Compound; Symmetry; Method; Result
MgZnSiO4; Imma; SevenNet-0 (machine-learned potential); "Voigt–Reuss–Hill shear modulus 88.97 GPa; Hill-averaged Young's modulus 229.2 GPa"
Pb2 S1 Se1; P4mm, no. 99; DFT-LDA; "Voigt–Reuss–Hill shear modulus 28.48 GPa; Hill-averaged Young's modulus 72.82 GPa; νH 0.278"